Formula; Case; Functional; Remark; Frozen-atom removal energy (to take neutral HfCl far away with every atom frozen) [eV]
chlorinated monoclinic HfO2(-111), with 2.3 terminal Cl and 6.9 bridging Cl per nm²; recoil ejection of HfCl from the surface, kick along the outward normal to the group HfCl as a whole, which has 5 Hf-O and 1 Hf-Cl bonds to the surface and whose Hf lies 2.30 Å below the highest atom, 1.31 nm² cell at 0 K; PBEsol on r²SCAN geometries; not checked against measurements; 19.04